First-principles data

compound & space group & system & theory & density of electronic states g(E) within roughly 0.4 eV on either side of the Fermi level [states/eV per atom] & electron spin polarization in an energy window around E$_F$ [%] & total spin moment m$_s$ of the cell [μB] & maximum site-projected spin moment [μB] \\
\hline
FePt3 & P4/mmm & Ta substituting for Fe, 1 in 8 & r2SCAN meta-GGA & 0.685 & -2.88 & 5.206 & 3.548 \\